Computed values

At the LDA level, VSn3S8 (Pmm2) shows a magnetic moment per atom of 0.00 μB per atom.
According to PBE, HfCdNSb (P3m1) (remark: doubtful: the gap is so narrow that the bands may be crossed or inverted) has a calculated min. direct gap of 0.532 eV.
At the PBEsol level, hcp Al (P63/mmc) shows a density of 2.742 g/cc, an average nearest-neighbour interatomic distance of 2.847 Å, an a-axis lattice constant of 2.847 Å, a lattice parameter c of 4.656 Å and an average of the 12 shortest interatomic distances from the Al site of 2.848 Å. Experiment gives Al (phase not stated) a density of 2.7 g/cm³ (4.2 K, 99.7% purity).
According to EAM (force field), Co2NiAg (R3m) (remark: without LO-TO splitting) has a highest-frequency Γ mode without LO–TO splitting of 287 cm-1.
According to r2SCAN+rVV10, B2 RhAl (Pm-3m) (remark: doubtful) has a Fermi velocity averaged over the Fermi surface of 5.654 10⁵ m/s.
At the PBE level, Co9LuMg2 (P63/mmc) shows a magnetic moment per atom of 1.06 μB per atom.
According to PBEsol, Ca3AsSb (Pm-3m) (at the lattice parameters of Ca3AsBi) has a calculated electronic band gap of 0.38 eV.
At the MACE-MPA-0 (machine-learned potential) level, B2NP (Cm) shows a V/N of 8.9 A^3/atom.
According to r2SCAN, a nanosheet of Bi2PbTe4 has an ionization potential of 5.70 eV.
According to PBE+U, Gd5V2B7 (Cmmm) has a V/N of 16.8 A^3/atom.
At the PBEsol level, SnZrBa2O6 (I4/m) shows an a-axis lattice constant of 5.869 Å, a lattice parameter c of 8.302 Å, a density of 6.742 g/cc and an average nearest-neighbour interatomic distance of 2.240 Å.
At the PET-MAD-S 1.6 (machine-learned potential) level, Pb3C2Ge (I-4m2) (remark: without LO-TO splitting) shows a highest-frequency Γ mode without LO–TO splitting of 614 cm-1.
At the PET-MAD-S 1.6 (machine-learned potential) level, Ga3In3As5Sb (Cm) shows a θD from elastic constants of 263.0 K.
At the PET-OMat-S (machine-learned potential) level, Ca2TiRuO6 (P4/mmm) shows a V/N of 11.8 A^3/atom.
According to PBEsol, delta-VN (remark: doubtful) has an elastic stiffness constant C11 of 693.1 GPa. As measured, VN (cubic, Fm-3m) has a C11 of 530 GPa (epitaxial single-crystal film on MgO(001), 1.2 um thick, SAW velocity directional variation).
According to PBE, Cu3FeSb2 (P4mm) has a V/N of 16.5 A^3/atom.
At the rSCAN level, GaIn2ScO6 (R3) shows an electron effective mass of 0.31 mₑ.
According to GFN1-xTB (tight binding), hexagonal GaP has a lowest Γ-point phonon frequency excluding acoustic modes (imaginary reported as negative) of 71.61 cm-1.
At the PET-MAD-S 1.6 (machine-learned potential) level, HfAl2BaO6 (P4/mmm) shows a V/N of 10.4 A^3/atom.
According to PBE, bronze-phase TiO2 (remark: doubtful: it includes the strain energy of another functional's geometry) has an energy difference ΔE with respect to the Pbcn phase of -31.91 meV atom⁻¹.
At the GFN1-xTB (tight binding) level, α-Si3N4 (under biaxial strain of +2.4% in the (10-10) plane) shows an E_strain of 13.90 meV atom⁻¹ and an average in-plane stress (σxx + σyy)/2 (tensile > 0) of 7.948 GPa.
At the PBE level, LuSiGeNbO8 (I-4m2) (pressure: 4 GPa) shows a calculated electronic band gap of 2.95 eV.
At the PBEsol level, Li3Ga (Fm-3m) (remark: doubtful) shows a Fermi velocity averaged over the Fermi surface of 8.179 10⁵ m/s.
At the HSE06@PBE level, delafossite TaAgN2 (R-3m) shows a calculated min. direct gap of 2.305 eV.